Calculated properties

Calculations on GeSi5P4 (space group Imm2) with r2SCAN, averaged at 300 K yield a mean hole mass of 0.31 mₑ.

Calculations on K2YScO4 (space group P2/m) with HSE06 yield a calculated band gap of 5.37 eV.

With HSE06, on the structure from r2SCAN, of the electrons alone, at long wavelengths, we obtain for Na2Zr(BO3)2 (space group R-3) a birefringence in HSE06 of 0.132 and a refractive index in HSE06 of 1.705.

Calculations on LiPtSb (space group F-43m) with PBEsol yield a volume of 19.0 Å³ per atom.